Computed values

crystal & theory & shortest distance across the interface [angstrom] & interface dipole barrier [eV] \\
\hline
Mo(100) on top of CaO(100) & r²SCAN+rVV10 & 2.34 & 3.00 \\